First-principles data

Q: What does r2SCAN give for the 13 non-hydroxyl O atoms (those within 4 Å of the defect) at interstitial H (charge +1; as a hydroxyl; nearest metals Ga at 2.5 Å, In at 2.8 Å, In at 2.9 Å, In at 3.0 Å and In at 3.0 Å) in amorphous InGaZnO4 with a low mass density of 4.75 g cm⁻³ (remark: not checked against measurements; a learned potential made the glass; includes a lasting rearrangement of the glass; without the cell's charged background, about 0.2 eV higher per unit of positive charge)?
A: The average O 1s XPS binding-energy shift (initial-state approximation, referenced to the same atoms without the defect) is 0.20 eV.